First-principles data

the Cd₄HgO₅ (001) surface (space group I4/m) (4.7 Å slab) was studied in DFT-HSE06 (remark: doubtful), where its calculated lowest direct bandgap equals 1.374 eV.